Computed values

As measured, unstrained NiWO4 (wolframite, P2/c) has a band gap of 2.97 eV. HSE06 predicts that NiWO4 [P2/c] (-2.4% uniaxial strain along [001]) has a calculated band gap Eg of 3.4 eV.
PBE predicts that ZnSO4 [F-43m] has a calculated Eg (direct) of 4.228 eV.